First-principles data

Q: What does transition-state theory on r2SCAN+rVV10 (no better than guessing on published processes) give for the initial uptake of tricarbonyl(trimethylenemethane)ruthenium after the inhibitor 1,2,4-triazole (100 Pa; a layer with a one-molecule gap in each cell wherever it stays) on bare Ru(0001) vs. methylated a-SiO2 as a SiOCH model (2.8 nm⁻² Si-CH3, 1.4 nm⁻² OH) (precursor at 10 Pa) (remark: this method missed its lab check on sticking probabilities; first steps on ideal surfaces, not a film's selectivity; one patch of a glass that a learned potential made; the slab may have a lower form; this approach missed its lab check on selectivity; uptake on Ru(0001) is rough; uptake on SiOCH may be too low)?
A: The log10(R_Ru(0001)/R_SiOCH) for uptake at 150 °C is 11.0.